Computed values

Compound & Space group & System & Functional & Electron work function [eV] \\
\hline
Nb2C(10-10) & P-3m1 & 5.4 Å film & PBE & 3.38 \\